Computed values

Task: estimate the RPBE result for an O vacancy near the interface of Al-doped HfO2/SiO2 on Si(001) (0.8 Å into the amorphous SiO2 from interface 2, the first interface of SiO2 with HfO2, total charge 0, reaction: Si-Si + a free H atom → Si• + H-Si, or a bridge of H) (remark: one path at one site in one model; may include a change elsewhere in the stack; the start is hardly a minimum; not checked against measurements).
Answer: ΔEIS vs. the neutral site and an isolated H atom 0.24 eV